Calculated properties

Compound, Space group, Method, Result
Ti4Pd5Al, Pmmm, r2SCAN, Bader partial charge averaged over Ti sites 1.27 e; Bader partial charge averaged over Pd sites -1.27 e; Bader partial charge averaged over Al sites 1.27 e
orthorhombic HgCuTeCl, Pbam, r²SCAN+rVV10, Bader partial charge averaged over Cu sites 0.36 e; Bader partial charge averaged over Hg sites 0.36 e; Bader partial charge averaged over Te sites -0.07 e; Bader partial charge averaged over Cl sites -0.65 e
hexagonal BiNiMg14, P-6m2, r2SCAN, Bader partial charge averaged over Ni sites -3.56 e; Bader partial charge averaged over Bi sites -2.53 e
monoclinic Cr5KO8, C2/m, r²SCAN+U, Bader partial charge averaged over K sites 0.88 e; Bader partial charge averaged over Cr sites 1.82 e; Bader partial charge averaged over O sites -1.25 e